{"compound": "the gas-phase reaction VO(NEtMe)3 → VO(NEtMe)2 + NEtMe", "method": "a collision-limit estimate on r²SCAN-D4//PBE0-D3(BJ)", "remark": "not checked against measurements", "log10 of an upper bound on the high-pressure rate constant in s⁻¹ (200 °C)": -10.2, "log10 of an upper bound on the high-pressure rate constant in s⁻¹ (300 °C)": -4.7, "log10 of an upper bound on the high-pressure rate constant in s⁻¹ (400 °C)": -0.9}
{"compound": "a free-standing (-111) film of 2 cation layers cut from monoclinic (P21/c) Hf0.5Zr0.5O2", "system": "Hf and Zr in alternate planes, in-plane lattice relaxed, with areas as cut, bare", "method": "PBEsol on r²SCAN+rVV10 geometries", "remark": "not checked against measurements", "surface energy (mean of both faces) [J/m²]": 1.02, "energy relative to the bulk monoclinic (P21/c) phase [meV per cation]": 701.8, "magnitude of the difference between its faces' vacuum levels [eV]": 0.12}
{"compound": "single Nb adatom on bare Ti-terminated TiN(111)", "method": "transition-state theory on rev-vdW-DF2", "remark": "the same calculation in r2SCAN+rVV10 missed its lab check on barriers; the program warned about an electronic state", "rate per path of hopping in the easiest direction (25 °C) [s⁻¹]": 1.2e+09, "rate per path of hopping in the easiest direction (100 °C) [s⁻¹]": 5.6e+09, "rate per path of hopping in the easiest direction (250 °C) [s⁻¹]": 3.2e+10, "rate per path of hopping in the easiest direction (400 °C) [s⁻¹]": 8.3e+10}
{"compound": "amorphous multicomponent oxide with In, Ga and Zn cations in a mole ratio of 1:3:2", "system": "In atom (with a share of the trapped electrons; neighbours O at 2.23, 2.37, 2.50 and 2.50 Å; nearest metal Zn at 2.98 Å; 2.7 Å from the defect) at interstitial H (charge -1; as a hydroxyl; nearest metals Zn at 2.5 Å, In at 2.7 Å, Ga at 2.8 Å, In at 2.8 Å and In at 3.0 Å)", "method": "LAK on r²SCAN geometries", "remark": "such values missed their lab check, which had only other elements; a learned potential made the glass; metals trap two of the electrons, and in HSE06 such forms are almost never as stable as charge +1; includes a lasting rearrangement of the glass", "quadrupole coupling C_Q of ¹¹⁵In [MHz]": -271, "field-gradient asymmetry η": 0.17}
{"compound": "pristine RuAl (110) facet", "system": "O atom (bonded to Al and 2 Ru of the surface) of reacted N2O (split into N2 (on Ru) and O (on Al and Ru)), adsorption density 1.00 nm⁻²", "method": "PBEsol ΔSCF on r²SCAN+rVV10 geometries", "remark": "not checked against measurements; other products may be lower", "core-level O 1s binding-energy shift (relative to O bonded to N in gaseous N2O, after adding the adsorbate-free surface's work function) [eV]": -6.89}
{"compound": "amorphous oxide of In and Ga in the atomic ratio 1:1", "system": "Ga atom (bonded to 5 O; 3.53 Å from the defect) at interstitial H (charge -1; as H on metal; nearest metals In at 1.9 Å, In at 2.0 Å, Ga at 2.6 Å, In at 2.9 Å and Ga at 3.4 Å)", "method": "r2SCAN", "remark": "such values missed their lab check; a learned potential made the glass; usually not the lowest form at this charge; includes a lasting rearrangement of the glass", "quadrupole coupling C_Q of ⁷¹Ga [MHz]": -19.0, "field-gradient asymmetry η": 0.33}
{"compound": "polar o-HfO₂ with 6.25% of the cations replaced by Ce", "system": "(001) film, -1% biaxial strain, Hf₃₀Ce₂O₆₄ SQS cell, homogeneous polarization switching with polar and spacer layers interchanged", "method": "r²SCAN+rVV10", "remark": "not checked against measurements", "switching barrier [meV per formula unit]": 74.4, "energy of the reversed state relative to the start, with the dopants left in place [meV per formula unit]": 0.0, "spontaneous polarization (half the charge switched along c) [μC/cm²]": 54.5}
{"compound": "O vacancy holding two H in amorphous In-Ga oxide (In:Ga = 1:2)", "method": "r2SCAN", "remark": "a learned potential made the glass; not checked against measurements", "standard deviation over sites of the lowest single-hop barrier (charge 0, H moves among the metals) [eV]": 0.39}
{"compound": "amorphous InGaZnO₄ quenched at 3 K/ps", "system": "Ga atom (neighbours O at 1.83, 1.90, 1.95 and 2.05 Å; H at 1.70 Å; nearest metal Zn at 2.90 Å; 1.7 Å from the defect) at interstitial H (charge -1; as H on metal; nearest metals Ga at 1.7 Å, Zn at 1.9 Å, Ga at 2.4 Å, Ga at 2.6 Å and Ga at 3.2 Å)", "method": "r2SCAN", "remark": "such values missed their lab check; a learned potential made the glass; usually not the lowest form at this charge", "quadrupole coupling C_Q of ⁷¹Ga [MHz]": 10.3, "field-gradient asymmetry η": 0.69}
{"compound": "BN", "space_group": "F4̄3m", "system": "intrinsic-type stacking fault on the (111) plane, normal strain of +3% across the plane (positive = tensile), σ⊥ held at the resulting value and its work included", "method": "r2SCAN", "remark": "not checked against measurements", "fault energy [mJ/m²]": 110}
{"compound": "a-TiO₂ slab with 4.1 surface OH per nm²", "system": "reaction C6H6N* + H2O → aniline + OH* at a full inhibitor layer of aniline (bound by aniline + OH* → C6H6N* + H2O; 2.7 per nm²), 1.46 nm² supercell", "method": "r²SCAN+rVV10", "remark": "one patch of a glass that a learned potential made", "Bader charge of the reacting Ti atom at the transition state [e]": 2.31, "Bader charge of the reacting N atom at the transition state [e]": -1.28, "Bader charge of the reacting O atom at the transition state [e]": -1.22, "Bader charge of the reacting H atom at the transition state [e]": 0.59}
{"compound": "bare Mo(110)", "system": "inhibitor layer of chlorotrimethylsilane (bound by SiMe3Cl → SiC3H9* + Cl*), 1.54 nm² cell", "method": "rev-vdW-DF2//r²SCAN+rVV10", "remark": "r2SCAN+rVV10 missed its lab check on layers' densities and losses; its electronic state is in doubt", "reaction energy per added molecule (from 0 to 0.7 per nm²) [eV]": -2.37, "reaction energy per added molecule (from 0.7 to 1.3 per nm²) [eV]": -2.49, "reaction energy per added molecule (from 1.3 to 2 per nm²) [eV]": -2.27, "reaction energy per added molecule (from 2 to 2.6 per nm²) [eV]": -0.91}
{"compound": "an O vacancy near the interface of amorphous Al2O3 on amorphous SiO2", "system": "1.2 Å into the amorphous Al2O3 from interface 1, at a site bonded to 3 Al, Fermi level at the VBM of amorphous Al2O3, against O2 molecules", "method": "r2SCAN", "remark": "one site in one model; not checked against measurements", "formation energy (charge +1) [eV]": 4.22, "formation energy (charge 0) [eV]": 6.85}
{"compound": "Ge(100)-(2×1), with one H on each dimer atom", "system": "etch step (*Ge)2(*GeH)GeH + HF(g) → (*Ge)2(*GeH)GeF + H2(g) (HF replacing H), 1.28 nm² cell", "method": "transition-state theory on HSE06-D3(BJ)//r²SCAN+rVV10", "remark": "r2SCAN+rVV10 missed its lab check on barriers", "log10 of the rate of crossing the barrier in s⁻¹ (from the gas at 1 Torr, per free site, 25 °C)": -18.9, "log10 of the rate of crossing the barrier in s⁻¹ (from the gas at 1 Torr, per free site, 250 °C)": -9.1, "log10 of the rate of crossing the barrier in s⁻¹ (from the gas at 1 Torr, per free site, 600 °C)": -3.8, "log10 of the rate constant of crossing the barrier in s⁻¹ (from the adsorbed state, 25 °C)": -12.8, "log10 of the rate constant of crossing the barrier in s⁻¹ (from the adsorbed state, 250 °C)": -1.9}
{"compound": "[CdF(H₂O)₅]+ (solvent: water)", "system": "octahedrally coordinated, singlet spin state", "method": "B3LYP-D4/C-PCM with 12 explicit outer waters", "mean bond length from Cd to F [Å]": 2.253, "mean bond length from Cd to water [Å]": 2.358, "number of hydrogen bonds donated to the outer waters": 10, "number of hydrogen bonds accepted from the outer waters": 6}
{"compound": "clean (001) surface of C54-type TiSi₂", "system": "reaction Hf(NMe2)4 → Hf(NMe2)3* + NMe2* (Hf(NMe2)4 = tetrakis(dimethylamido)hafnium) at a full inhibitor layer of trimethoxy(propyl)silane (bound by Si(nPr)(OMe)3 → SiC5H13O2* + CH3O*; 1.3 per nm²), less one molecule per cell,, 1.57 nm² supercell", "method": "optB88-vdW//r²SCAN+rVV10", "remark": "not checked against measurements; the slab has a lower form", "transition-state energy (relative to the separated reactants) [eV]": -2.79, "activation barrier (from the adsorbed state) [eV]": 0.65, "shift of the transition-state energy by the inhibitor (inhibited less uninhibited surface, each at its best site) [eV]": -0.09, "reaction energy (from the separated reactants to the adsorbed products) [eV]": -3.16}
{"compound": "β-Si₃N₄(0001) surface with 6.0 NH₂/nm² and 6.0 NH/nm²", "system": "reaction N-H* + N-SiH(NMe2)2* → (N)2SiH(NMe2)* + HNMe2 (later ligand exchange; following N-H* + SiH(NMe2)3 → N-SiH(NMe2)2* + HNMe2; the grafted Si is bonded to one NH of the surface), 1.50 nm² surface cell", "method": "transition-state theory on RPBE//r²SCAN+rVV10", "remark": "r2SCAN+rVV10 missed its lab check on barriers; a lower path may exist; may be largely strain", "log10 of the rate constant of crossing the barrier in s⁻¹ (100 °C)": -19.0, "log10 of the rate constant of crossing the barrier in s⁻¹ (200 °C)": -12.4, "log10 of the rate constant of crossing the barrier in s⁻¹ (300 °C)": -8.2, "log10 of the rate constant of crossing the barrier in s⁻¹ (400 °C)": -5.2}
{"compound": "Hf₀.₅Zr₀.₅O₂, orthorhombic Pbca, antipolar, V_O site fraction 1.56%, uncompensated", "system": "on a (001) polar-phase template at -2% epitaxial strain, in its own energetically favored orientation, one Hf₁₆Zr₁₆O₆₃ quasirandom configuration", "method": "PBEsol", "remark": "not checked against measurements", "shortest edge of the pseudocubic cell [Å]": 4.934, "middle edge of the pseudocubic cell [Å]": 5.136, "longest edge of the pseudocubic cell [Å]": 5.235}
{"compound": "amorphous In-Ga oxide (In:Ga = 3:1)", "system": "O atom (neighbours Ga at 1.84 Å (which has 3 O), In at 2.21 Å (5 O), In at 2.32 Å (6 O), In at 2.37 Å (5 O); 2.76 Å from the defect) at an O vacancy (charge +1; the missing O was bonded to 3 In and 1 Ga; nearest metals Ga at 1.8 Å, In at 2.3 Å, In at 2.4 Å, In at 3.2 Å and In at 3.7 Å)", "method": "r2SCAN", "remark": "a learned potential made the glass; it may ionize in a larger cell; this form is never the stable one in HSE06", "net s spin on the atom (in its PAW sphere) [electrons]": 0.005, "net p spin on the atom (in its PAW sphere) [electrons]": 0.040}
{"compound": "manganese–zinc neutral-atom pair in isolation", "system": "lowest electronic state found, unrestricted calculation", "method": "scalar-relativistic Hartree-Fock", "remark": "unlike r2SCAN's", "net number of unpaired spins (1.8 Å apart)": 7, "net number of unpaired spins (2 Å apart)": 7, "net number of unpaired spins (2.2 Å apart)": 7}
{"compound": "α-quartz SiO2", "space_group": "P3221", "system": "interstitial Pt, net spin 0 μB at charge 0 and 1 μB at charge -1", "method": "HISS", "remark": "one charge is never the lowest (negative U); one vibration describes it poorly; from an extrapolated curve; such values missed their lab check", "Huang Rhys factor (charge -1, from the geometry of charge 0)": 170}
{"compound": "substrate-free 1L 2H-MoS₂ with one Na adatom", "method": "HSE06", "remark": "depends on the cell's size; not checked against measurements", "binding energy of the free neutral atom to the sheet (positive if bound) [eV]": 1.24}
{"compound": "the gas-phase reaction [ZnI2]2 → 2 ZnI2", "method": "PBE0-D3(BJ)", "remark": "not checked against measurements", "dissociation enthalpy at 298 K [kJ/mol]": 84.3, "reaction entropy at 298 K and 1 bar [J/(mol K)]": 138}
{"compound": "gas-phase reaction SiHMe(OEt)2 + H2O → SiMe(OH)(OEt)2 + H2", "method": "CCSD(T)//PBE0-D3(BJ)", "reaction enthalpy at 298 K [kJ/mol]": -109.6}
{"compound": "the reaction Al(CH3CH(CH2)CH3)2Br* → Al(CH3CH(CH2)CH3)2* + Br* on Al-terminated Al3Ti(110)", "method": "rev-vdW-DF2", "remark": "this method puts whole depositions too far uphill", "reaction energy (each species adsorbed separately) [eV]": -0.06}
{"compound": "the gas-phase ligand exchange SiF4 + Si2H6 → SiHF3 + SiH3SiH2F", "method": "transition-state theory with Eckart tunneling on r²SCAN-D4//ωB97X-D3(BJ)", "remark": "not checked against measurements", "log10 of the rate constant in cm³ molecule⁻¹ s⁻¹ (100 °C, high-pressure limit)": -36.7, "log10 of the rate constant in cm³ molecule⁻¹ s⁻¹ (200 °C, high-pressure limit)": -31.8, "log10 of the rate constant in cm³ molecule⁻¹ s⁻¹ (300 °C, high-pressure limit)": -28.6, "log10 of the rate constant in cm³ molecule⁻¹ s⁻¹ (400 °C, high-pressure limit)": -26.3}
{"compound": "SiClBr + O⁻ channel of DEA to gaseous SiOClBr", "method": "ωB97M-V//ωB97X-D3(BJ)", "remark": "not checked against measurements", "thermochemical threshold energy at 0 K [eV]": 3.88}
{"compound": "protonolysis channel of the gas-phase TiI₄ + (CH₃)₂NNH₂ reaction leading to Ti(CH₃N(CH₃)NH)I3 + HI", "method": "transition-state theory with Eckart tunneling on ωB97M-V//ωB97X-D3(BJ)", "remark": "this method missed its lab check on rates; overstated, as the saddle lies below the reactants", "log10 of the reaction probability per collision (100 °C, high-pressure limit)": -5.4, "log10 of the reaction probability per collision (200 °C, high-pressure limit)": -5.5, "log10 of the reaction probability per collision (300 °C, high-pressure limit)": -5.6, "log10 of the reaction probability per collision (400 °C, high-pressure limit)": -5.6}
{"compound": "Dy-substituted wurtzite GaN (4.17% cation-site substitution)", "system": "zero external stress, random alloy modelled by one Ga₄₆Dy₂N₄₈ SQS", "method": "PBEsol", "remark": "not checked against measurements", "lattice constant a [Å]": 3.207, "lattice constant c [Å]": 5.210}
{"compound": "2H-WS2", "space_group": "P63/mmc", "system": "P on W's site", "method": "G₀W₀@r²SCAN + r²SCAN+rVV10 relaxation energies", "remark": "not converged with the cell's size; not checked against measurements", "transition level above valence band (0/-1) [eV]": 0.43}
{"compound": "CH₃C(CH₂)CH₂ adsorbate on the Al/Ir-terminated IrAl(110) facet", "method": "r²SCAN+rVV10//rev-vdW-DF2", "remark": "the same calculation in rev-vdW-DF2 missed its lab check", "formation energy (against CH4(g) and H2(g)) [eV]": 2.71}
{"compound": "amorphous multicomponent oxide with In, Ga and Zn cations in a mole ratio of 2:1:2", "system": "O atom (bonded to 2 In and 2 Zn; 2.89 Å from the defect) at an O vacancy holding two H (charge 0; as two H on metals; the missing O was bonded to 3 In and 1 Ga; nearest metals Ga at 1.9 Å, In at 2.3 Å, In at 2.6 Å, In at 2.6 Å and Ga at 3.3 Å)", "method": "LAK on r²SCAN geometries", "remark": "such values missed their lab check; a learned potential made the glass", "quadrupole coupling C_Q of ¹⁷O [MHz]": 1.27}